| crystal | symmetry | case | experiment | theory | result |
|---|---|---|---|---|---|
| NbZrSTe3 | P3m1 | - | - | r2SCAN+rVV10 | lattice parameter a 3.741 Å; c-axis length 13.23 Å; D_calc 6.202 g/cm^3; mean nearest-neighbor separation 2.748 Å |
| Ni3 Si4 | C2/m | -1.2% equibiaxial strain in (010) | - | r2SCAN meta-GGA | lattice parameter a 10.65 Å; lattice constant b 3.649 Å; c-axis length 4.577 Å; D_calc 5.559 g/cm^3; mean nearest-neighbor separation 2.290 Å; shortest bond length from Ni to its first coordination sphere 2.255 Å |
| A-type gadolinium(III) oxide | - | - | Gd2O3 (phase not stated): density 7.41 g/cm³ (theoretical density) | GGA-PBEsol | lattice parameter a 3.706 Å; c-axis length 5.834 Å; D_calc 8.677 g/cm^3; mean nearest-neighbor separation 2.299 Å; shortest bond length from Gd to its first coordination sphere 2.229 Å; longest center-to-vertex distance in the Gd coordination polyhedron 2.581 Å |
| N2 Ti3 Zn1 | P63/mmc | - | - | r2SCAN meta-GGA | lattice parameter a 3.029 Å; c-axis length 17.98 Å; D_calc 5.508 g/cm^3; mean nearest-neighbor separation 2.186 Å |